First-principles data

Task: estimate the harmonic transition-state theory on RPBE//rev-vdW-DF2 result for the reaction Ru(hfac)2(CO)* → Ru(hfac)(CO)* + hfac* on Ru(0001) (hfac: hexafluoroacetylacetonate) (remark: the saddle has no imaginary mode on a rigid slab).
Answer: log10 of the forward rate coefficient in s⁻¹ at 200 °C 2.9, log10 of the forward rate coefficient in s⁻¹ at 300 °C 4.7, log10 of the forward rate coefficient in s⁻¹ at 400 °C 6.0 and log10 of the reverse reaction rate per site in s⁻¹ at unit coverages and 300 °C 0.3

Task: estimate the harmonic transition-state theory on RPBE//rev-vdW-DF2 result for the reaction Al(acac)(CH3)2* → Al(acac)(CH3)* + CH3* on Mo(321) (acac: acetylacetonate) (remark: a stray imaginary mode, so a lower structure may lie near; the barrier may be far too high, as the path may not begin at the reactant's lowest pose; no saddle was found on the path).
Answer: log10 of the forward rate coefficient in s⁻¹ at 200 °C 0.8, log10 of the forward rate coefficient in s⁻¹ at 300 °C 3.0, log10 of the forward rate coefficient in s⁻¹ at 400 °C 4.6, log10 of the reverse reaction rate per site in s⁻¹ at unit coverages and 300 °C -1.4 and log10 of the reaction probability per gas-surface collision at 300 °C -4.4

Task: estimate the harmonic transition-state theory on optB88-vdW//rev-vdW-DF2 result for the H-transfer step from adsorbed CHCHCHCHCH to the Rh(111) surface, CHCHCHCHCH* → CHCHCHCHC* + H* (remark: the same calculation in rev-vdW-DF2 missed its lab check on barriers).
Answer: log10 of the forward rate coefficient in s⁻¹ at 200 °C 10.0, log10 of the forward rate coefficient in s⁻¹ at 300 °C 10.6, log10 of the forward rate coefficient in s⁻¹ at 400 °C 11.0 and log10 of the reverse reaction rate per site in s⁻¹ at unit coverages and 300 °C 8.0

Task: estimate the harmonic transition-state theory on RPBE//rev-vdW-DF2 result for the CHCHO* fragmentation step giving HCO* + CH* on an Ir(211) slab.
Answer: log10 of the forward rate coefficient in s⁻¹ at 200 °C 2.6, log10 of the forward rate coefficient in s⁻¹ at 300 °C 4.4, log10 of the forward rate coefficient in s⁻¹ at 400 °C 5.7 and log10 of the reverse reaction rate per site in s⁻¹ at unit coverages and 300 °C -0.8